Calculated properties

crystal & symmetry & case & method & remark & result \\
\hline
monoclinic HfO$_2$ & - & pair made of a fluorine atom occupying an oxygen lattice site and a scandium atom occupying a hafnium lattice site, in its lowest form at each charge & HSEsol & the supercell may bias an open shell's anisotropy; not checked against measurements & lowest principal value of the elastic dipole (positive if it expands the crystal) (charge +1, Fermi level at the valence band top) -1.2 eV; middle principal value of the elastic dipole (positive if it expands the crystal) (charge +1, Fermi level at the valence band top) 0.0 eV; highest principal value of the elastic dipole (positive if it expands the crystal) (charge +1, Fermi level at the valence band top) 1.1 eV \\
monoclinic ZrO2 & P21/c & Ta on Zr's site next to a vacancy of Zr, in its lowest form at each charge & DD-r²SCAN & not checked against measurements & lowest principal value of the elastic dipole (positive if it expands the crystal) (charge -3, Fermi level at the valence band top) -2.2 eV; middle principal value of the elastic dipole (positive if it expands the crystal) (charge -3, Fermi level at the valence band top) -0.3 eV; highest principal value of the elastic dipole (positive if it expands the crystal) (charge -3, Fermi level at the valence band top) 13.1 eV \\
α-Al$_2$O$_3$ & - & pair made of a carbon atom occupying an aluminum lattice site and hydrogen at an interstitial site, in its lowest form at each charge & r2SCAN meta-GGA & not checked against measurements & lowest principal value of the elastic dipole (positive if it expands the crystal) (charge 0) -3.7 eV; middle principal value of the elastic dipole (positive if it expands the crystal) (charge 0) -3.7 eV; highest principal value of the elastic dipole (positive if it expands the crystal) (charge 0) 15.0 eV \\
beta-Ga2O3 & C2/m & Ca on Ga's site next to interstitial H, in its lowest form at each charge & r2SCAN meta-GGA & not checked against measurements & lowest principal value of the elastic dipole (positive if it expands the crystal) (charge 0) 9.7 eV; middle principal value of the elastic dipole (positive if it expands the crystal) (charge 0) 16.9 eV; highest principal value of the elastic dipole (positive if it expands the crystal) (charge 0) 17.3 eV \\